PtSnWS6 (P3m1) / LDA (remark: doubtful: it includes the strain energy of another functional's geometry) / E_form: -0.51 eV/atom
La3GeN3O2 (Fmm2) / MACE-MPA-0 (machine-learned potential) / E_form: -1.88 eV/atom
ZnTiCS (R3m) / r²SCAN / E_form: -0.29 eV/atom
tin dioxide (C222_1) / GGA-PBEsol (remark: doubtful: it includes the strain energy of another functional's geometry) / E_form: -1.32 eV/atom [expt.: SnO2 (rutile, P42/mnm): formation enthalpy = -138.8 kcal/mol]
WRh (P-6m2) / vdW-DF-C09 / E_form: -0.08 eV/atom
SbGa7PAs7 (Cm) / PBE+D4 / E_form: -0.19 eV/atom
CoPtB (Ima2) / GGA-PBEsol / E_form: -0.12 eV/atom
TaInS2 (P-6m2) / PW91 / E_form: -0.97 eV/atom
LiInSe2 (I4/mcm) / LDA / E_form: -0.71 eV/atom
β-zinc pyrophosphate (C2/m) / MACE-MPA-0 (machine-learned potential) / E_form: -2.13 eV/atom [expt.: Zn2P2O7 (C2/c): formation enthalpy = -600 kcal/mol (single crystal, 298.15 K)]
B6N5P (R32) / r²SCAN (remark: doubtful: it includes the strain energy of another functional's geometry) / E_form: -0.88 eV/atom
TiSn2S3Se3 (P3m1) / r²SCAN+D3(BJ)-ATM / E_form: -0.79 eV/atom
ilmenite-type zinc metagermanate (R-3) / MACE-MPA-0 (machine-learned potential) / E_form: -1.70 eV/atom
InGaSb2 (P3m1) / PET-OMat-S (machine-learned potential) / E_form: -0.10 eV/atom
InGa3O6 (R-3) / GGA-PBE / E_form: -1.70 eV/atom
AlB2N3 (C2/m) / rev-vdW-DF2 / E_form: -1.03 eV/atom